## MgHg3SeSTe2 (#6)
HLE17 results
orientationally averaged effective hole mass (harmonic average): 0.139 m0

## Cs$_{2}$HgGeSe$_{4}$ (I-4)
PBEsol results
orientationally averaged effective hole mass (harmonic average): 0.777 m0
G$_{H}$: 6.54 GPa
Hill-averaged Young's modulus: 17.86 GPa
elastic stiffness coefficient c$_{11}$: 42.46 GPa
elastic stiffness coefficient c$_{12}$: 26.27 GPa
elastic stiffness coefficient c$_{13}$: 14.28 GPa